Computed values

Formula, Space group, Functional, Formation energy [eV/atom]
Cu2HgSnS4, I-42m, PBEsol, -0.35